r2SCAN predicts that Tm4Si2O7S3 (space group I41/amd, no. 141) has a formation energy of -3.18 eV per atom.
HSEsol gives Cs16Ag7Bi8GaCl48 (space group Fm-3m) a volume of 30.9 Å³ per atom.
r2SCAN gives calcium gadolinium yttrium nitride (CaGd3Y4N8) (space group I4/mmm, no. 139) (transition: Curie) an energy of disordered spins above the order of 33 meV per spin, a share of their size that disordered spins keep of 100 % and a change of pressure as the spins disorder of 0.2 GPa.
r2SCAN+rVV10 predicts that a Zn4Sb2Te3(112) slab (space group P-4m2, no. 115) has a surface energy of 0.49 J/m².